| Formula | Symmetry | System | Functional | V/N [Å^3/atom] |
|---|---|---|---|---|
| rock-salt CsBr | Fm-3m | at 2 gigapascals | DFT-LDA | 40.2 |